Calculated properties

crystal; space group; case; expt.; functional; result
Li4FeP2; Immm; -; -; MACE-MPA-0 (machine-learned potential); minimum optical phonon frequency ω_min at the Γ point (imaginary modes negative) 105.5 1/cm
oxammite (C2H10N2O5); -; +2.4% biaxial (100) strain at constant perpendicular cell length; -; r2SCAN+D3(BJ); "ΔE vs. the undeformed cell 1.986 meV per atom; avg. in-plane stress (+ = tension) 1.587 GPa"
RbKZnS (rubidium potassium zinc sulfide); F-43m; -; -; r2SCAN; volume 30.2 Å³/atom
Mg-Cd-Zr-Bi compound MgCd3Zr4Bi4; Amm2; -; -; PET-OMat-S (machine-learned potential); formation energy from the elements -0.23 eV per atom
Pt2NbSe4Te2; Cm; uniaxial ε_[010] = +1%, ε_⊥ = 0; -; rev-vdW-DF2; "density of states within about 0.2 eV of the Fermi energy 0.486 states/eV per atom; ΔE vs. the undeformed cell 0.838 meV per atom; uniaxial stress (tension positive) 1.176 GPa"
SnCu2S2Te; Imm2; -; -; HISS; calculated electronic band gap 1.27 eV
Kr; Fm-3m; pressurized to 3 GPa; Kr (solid, Fm-3m) at ambient pressure: electron mass = 0.5 m_e (from Wannier series of methyl iodide impurity, impurity absorption spectra); TASK; conduction-band effective mass 0.42 m_e
KRuO3 (potassium ruthenium oxide); P21/c; under biaxial strain of +0.5% in the (001) plane; -; HSE06; volume 20.3 Å³/atom